| Compound | Space group | Case | Theory | Remark | Energy relative to the ferromagnetic start [meV per Fe atom] |
|---|---|---|---|---|---|
| Fe₃N₂ | I4/mmm, no. 139 | nonmagnetic calculation | PBEsol+SOC | doubtful: it includes the strain energy of another functional's geometry | 56.83 |
| BaLaFe2O5 | P4/mmm | no spin | MS-B86bl | doubtful: it includes the strain energy of another functional's geometry | 859.9 |
| FeLa₃O₆ | Cmc2₁, no. 36 | nonmagnetic calculation | HSE06 | doubtful: it includes the strain energy of another functional's geometry | 3784 |
| FeGe₂ | P4/mmm, no. 123 | ferromagnetic (001) planes stacked antiferromagnetically | AM05 | doubtful: it includes the strain energy of another functional's geometry | -0.03 |